Simulation summary

r2SCAN predicts that the (10-12) surface of Ta4CN3 (space group P-6m2) has a surface energy of 2.91 J/m².

r2SCAN gives a (211)-oriented surface of aluminium fluoride (AlF₃) (space group Pm3̄m, cubic) a surface energy of 1.05 J/m².

r2SCAN predicts that a (110)-oriented surface of Sr₇Sn₂₃Sb₂O₃₂ (space group P1, triclinic) has a surface energy of 0.32 J/m².

r2SCAN+U+rVV10 predicts that a (100)-oriented surface of zinc metavanadate (ZnV₂O₆) (space group C2/c, monoclinic) has a surface energy of 0.68 J/m².

r2SCAN gives a (001)-oriented surface of NbAlSb (space group P4/nmm, tetragonal) a surface energy of 0.65 J/m².

r2SCAN gives a (102)-oriented surface of LaAcCoAlO₆ (space group P4/nmm, tetragonal) (spin polarization neglected) (remark: may be polar) a surface energy of 2.14 J/m².

r2SCAN predicts that a (010)-oriented surface of SrSn (space group Cmcm, orthorhombic) has a surface energy of 0.39 J/m².

r2SCAN predicts that a (103)-oriented surface of TiRe₂ (space group I4/mmm, tetragonal) has a surface energy of 3.18 J/m².